Computed values

[r²SCAN with a full core hole] amorphous In-Ga-Zn-O (In:Ga:Zn = 1:4:1), O atom (neighbours Ga at 1.93 Å (which has 5 O), In at 2.11 Å (6 O), In at 2.27 Å (6 O)), non-defective cell, melt-quench realization 2, spectrum broadened by 1 eV, photon energies calibrated using the experimental ZnO peak (remark: such values missed their lab check; a learned potential made the glass): O K-edge XANES peak energy (peak 5 of 5) = 545.1 eV
[HSE06 ΔSCF on r²SCAN geometries] β-Ga2O3 (space group C2/m), In on Ga's site next to interstitial Li, charge +1, on the Ga site with 6 O at 1.94 to 2.07 Å, atom: In with 6 O at 2.07 to 2.21 Å, part of the defect (remark: such values missed their lab check, which had only other elements): In 3d BE shift referenced to the indium-on-gallium defect with charge 0 = 0.44 eV
[HSE06-D3(BJ)//r²SCAN+rVV10] InF3 (01-12), reaction In* + 3 F* + 2 N2H4(g) → In vacancy + InF3(N2H4)2(g) at a top In atom (originally bonded to 6 F), cell area 1.17 nm² (remark: not checked against measurements): energy of the overall reaction per atom removed = 2.12 eV
[HSE06] W on Ga's site near the interface of amorphous Al2O3 on β-Ga2O3(-201), 0.3 Å into the β-Ga2O3 from interface 1 (remark: one site in one model): charge transition level (CTL) +3/+2 with the β-Ga2O3 VBM set to zero = 2.71 eV, charge transition level (CTL) +2/+1 with the β-Ga2O3 VBM set to zero = 3.60 eV
[r²SCAN+rVV10] (000-1) face of 4H-SiC with a monolayer of H, one on each top C atom, etch step (*Si)3CH + F(g) → (*Si)3C• + HF(g) (F• taking H), cell area 0.98 nm² (remark: this method missed its lab check on barriers; no saddle was found; on the hexagonally stacked one of this polytype's two terraces; semilocal DFT tends to lower or remove radicals' barriers; the barrier from the intact adsorbed state is unknown): barrier height measured from the initial state of the reaction path = 0.00 eV, overall energy barrier, desorption included (largest energy rise from any state to any later state) = 0.45 eV
[rev-vdW-DF2] single Pt adatom on β-Si3N4(10-10) with 4.5 NH2 and 4.5 NH per nm², unreacted with the surface (remark: the same calculation in r2SCAN+rVV10 missed its lab check; an atom lies within the surface; the program warned about an electronic state): adatom adsorption energy vs. free atom, sign chosen so that positive means bound = 2.79 eV
[HSE06-D3(BJ)//r²SCAN+rVV10] otherwise clean AlAs(001)-c(4×4)β, reaction C(CH3)3* → H* + CH2C(CH3)2(g) (β-hydride elimination; the group's β H atom goes to a surface As atom that is two bonds from its site) at the two atoms of one dimer (As-C(CH3)3 and bare As), site: central dimer of a block, cell area: 1.28 nm² (remark: not checked against measurements): E_rxn to fully separated products = 1.43 eV, E_rxn, adsorbed final state, no desorption = 0.97 eV, energy cost of desorbing the gaseous product from the surface = 0.46 eV
[RPBE on r²SCAN+rVV10 geometries] a shorted capacitor of wurtzite AlN (0001) between Ru(0001) electrodes, 8 cation planes thick, hcp Ru strained to fit the film, abrupt single-domain model, with 1/3 H added for each outermost cation at its top interface, polarized away from the top interface (remark: not checked against measurements; sensitive to the k-mesh; sensitive to the k-mesh in the reference capacitor): top-interface CBO shift from the stoichiometric-interface value = 0.05 eV